DFT results

compound; system; method; remark; result
C on the N site at the 180° domain boundary on the (21-30) plane in wurtzite AlN; IDB* inversion domain boundary, kinks every 2½ unit cells, wall step by motion of these kinks, defect charge -1, 1 defect per 123 Å² of wall; LDA on r2SCAN+rVV10 geometries; "not checked against measurements; uncorrected for its images' field, which can attract the wall"; "barrier to the wall stepping through the defect in the more favorable direction 1.021 eV; domain-wall step barrier through the defect, harder direction 1.022 eV; overall barrier to wall passage through the defect, lower-barrier direction 1.460 eV; overall energy barrier for the domain wall to pass the defect, harder direction 1.471 eV"
polar orthorhombic (Pca2_1) HfO2, Al on 6.25% of cation sites, Y on 6.25% of cation sites, compensating O vacancies on 3.12% of O sites; unstressed, disorder represented by a single Hf28Al2Y2O62 quasirandom cell; DFT (r2SCAN); "not checked against measurements; the polar phase is strongly distorted"; "a 5.220 Å; lattice parameter b 5.061 Å; unit-cell edge c 5.065 Å"
amorphous SiO2 with 4.1 OH per nm²; "(cyclopentadienyl)tris(dimethylamido)hafnium adsorbed on a full inhibitor layer of butylphosphonic acid (bound by BuPO3H2 + OH* → PC4H10O3* + H2O; 3.4 per nm²), less one molecule per cell,, 1.45 nm² cell, gas at 10 Pa"; transition-state theory on HSE06-D3(BJ)//r2SCAN+rVV10; "not checked against measurements; one patch of a glass that a learned potential made; the slab has a lower form; with estimated vibrations"; log10(θ) at adsorption-desorption equilibrium for the intact molecule, 250 °C, reactions ignored -5.6
reaction Ni(iPr-amd)* → Ni* + iPr-amd* on Ni/Si-terminated NiSi(111); iPr-amd: N,N'-diisopropylacetamidinate; RPBE//rev-vdW-DF2; DFT didn't follow the whole path; Ea from the adsorbed reactant 1.37 eV